We ran LAK on r²SCAN geometries on a Ga atom (bonded to 6 O; 3.95 Å from the defect) at interstitial H (charge -1; as H on metal; nearest metals Ga at 1.5 Å, In at 2.3 Å, Ga at 2.3 Å, Ga at 3.5 Å and Ga at 3.5 Å) in amorphous InGaO_x (In/Ga = 1/5) (remark: such values missed their lab check; a learned potential made the glass; usually not the lowest form at this charge; includes a lasting rearrangement of the glass) and found that its gallium-71 quadrupolar coupling C_Q is 8.0 MHz.